Crystal & Case & Functional & Result \\
\hline
tetragonal MgF$_2$ & Au$_{\mathrm{i}}$ defect & r2SCAN & Bader charge of the Au atom in charge state +1 0.60 e; Bader charge of the Au atom in charge state -1 -0.76 e \\
trigonal Te & Au$_{\mathrm{i}}$ defect & r2SCAN+rVV10 & Bader charge of the Au atom in charge state +1 -0.23 e \\